{"formula": "Ge1 Hf2 Se2 Si1", "sg": "P-4m2, tetragonal", "xc": "DFT-PBEsol", "VRH shear modulus G [GPa]": 82.32, "VRH-averaged elastic modulus E [GPa]": 202.0, "c11 [GPa]": 222.7, "c12 [GPa]": 76.24, "c13 [GPa]": 84.67, "c33 [GPa]": 177.6}
{"formula": "Co3 Cu1", "sg": "P4/mmm, tetragonal", "xc": "EAM (force field)", "VRH shear modulus G [GPa]": 61.15, "VRH-averaged elastic modulus E [GPa]": 162.5, "c11 [GPa]": 269.8, "c12 [GPa]": 70.70, "c13 [GPa]": 136.3, "c33 [GPa]": 198.1}
{"formula": "Li3 P1", "sg": "Fm-3m, cubic", "xc": "PW91", "VRH shear modulus G [GPa]": 36.58, "VRH-averaged elastic modulus E [GPa]": 86.06, "c11 [GPa]": 66.53, "c12 [GPa]": 33.18, "c44 [GPa]": 61.45}
{"formula": "L12 PdCo3", "xc": "EAM (force field)", "VRH shear modulus G [GPa]": 58.64, "VRH-averaged elastic modulus E [GPa]": 158.2, "c11 [GPa]": 215.0, "c12 [GPa]": 154.1, "c44 [GPa]": 90.76, "VRH Poisson's ratio": 0.349}
{"formula": "ordered Si0.5Ge0.5", "sg": "R-3m, rhombohedral", "xc": "PET-OMAD-S (machine-learned potential)", "VRH shear modulus G [GPa]": 44.63, "VRH-averaged elastic modulus E [GPa]": 112.0, "c11 [GPa]": 143.8, "c12 [GPa]": 46.87, "c13 [GPa]": 38.77, "c33 [GPa]": 150.4}
{"formula": "CoPd2Ni3", "sg": "C2", "xc": "MACE-MPA-0 (machine-learned potential)", "VRH shear modulus G [GPa]": 65.61, "VRH-averaged elastic modulus E [GPa]": 175.9, "VRH Poisson's ratio": 0.340, "polycrystalline longitudinal sound velocity [km s⁻¹]": 5.255, "speed of sound (shear waves, polycrystal) [km s⁻¹]": 2.585, "ΘD (elastic) [K]": 371.1}
{"formula": "BaSrRuTiO6", "sg": "F-43m", "xc": "MACE-MPA-0 (machine-learned potential)", "VRH shear modulus G [GPa]": 80.89, "VRH-averaged elastic modulus E [GPa]": 209.4}
{"formula": "Ga1 Zn2 Zr1", "sg": "P4/mmm, tetragonal", "xc": "MACE-MPA-0 (machine-learned potential)", "VRH shear modulus G [GPa]": 72.49, "VRH-averaged elastic modulus E [GPa]": 180.3, "c11 [GPa]": 200.9, "c12 [GPa]": 90.74, "c13 [GPa]": 73.35, "c33 [GPa]": 182.2}
{"formula": "Ga2 In1 N3", "sg": "P63mc, hexagonal", "xc": "DFT-PBEsol", "VRH shear modulus G [GPa]": 80.47, "VRH-averaged elastic modulus E [GPa]": 207.5, "c11 [GPa]": 274.4, "c12 [GPa]": 110.2, "c13 [GPa]": 93.66}
{"formula": "Pt2 Si1 V1", "sg": "P21/m, monoclinic", "xc": "PET-OMat-S (machine-learned potential)", "VRH shear modulus G [GPa]": 41.63, "VRH-averaged elastic modulus E [GPa]": 113.6}
{"formula": "As2 Ga3 P1", "sg": "P3m1, trigonal", "xc": "PET-MAD-S 1.6+D3(BJ) (machine-learned potential)", "VRH shear modulus G [GPa]": 43.87, "VRH-averaged elastic modulus E [GPa]": 108.9, "c11 [GPa]": 136.8, "c12 [GPa]": 40.57, "c13 [GPa]": 32.24, "c33 [GPa]": 146.6}
{"formula": "Ta2WMoC4", "sg": "Amm2", "xc": "PET-OMat-S (machine-learned potential)", "VRH shear modulus G [GPa]": 186.8, "VRH-averaged elastic modulus E [GPa]": 468.0, "VRH Poisson's ratio": 0.253, "polycrystalline longitudinal sound velocity [km s⁻¹]": 6.587, "speed of sound (shear waves, polycrystal) [km s⁻¹]": 3.789, "ΘD (elastic) [K]": 563.3}
{"formula": "Ge1 S1 Se1", "sg": "P3m1, trigonal", "xc": "PBE+D3(BJ)", "VRH shear modulus G [GPa]": 22.21, "VRH-averaged elastic modulus E [GPa]": 56.06, "c11 [GPa]": 126.9, "c12 [GPa]": 42.80, "c13 [GPa]": 16.13, "c33 [GPa]": 33.40}
{"formula": "Bi1 Sb1 Se3", "sg": "P21/m, monoclinic", "xc": "optB88-vdW", "VRH shear modulus G [GPa]": 20.15, "VRH-averaged elastic modulus E [GPa]": 50.03, "VRH Poisson's ratio": 0.241}
{"formula": "Co3PdSi4", "sg": "R3", "xc": "SevenNet-l3i5 (machine-learned potential)", "VRH shear modulus G [GPa]": 50.82, "VRH-averaged elastic modulus E [GPa]": 141.4, "c11 [GPa]": 295.4, "c12 [GPa]": 175.6, "c13 [GPa]": 180.0, "c33 [GPa]": 284.6}
{"formula": "Ag1 As1 Cl6 Cs2", "sg": "P4/mmm, tetragonal", "xc": "PET-MAD-S 1.6 (machine-learned potential)", "VRH shear modulus G [GPa]": 13.76, "VRH-averaged elastic modulus E [GPa]": 35.34, "c11 [GPa]": 60.65, "c12 [GPa]": 23.83, "c13 [GPa]": 13.10, "c33 [GPa]": 35.98}